According to r2SCAN, (011)-twinned MnP-type NiSi with Ni replaced by Al at the twin boundary (solute coverage 3.01 atoms/nm²) has a d_min(Al-Ni) of 2.48 angstrom, a d_min(Al-Si) of 2.49 angstrom, a Bader charge of the Al solute of 2.05 e and an additional expansion perpendicular to the boundary plane vs. the clean boundary of 0.22 angstrom.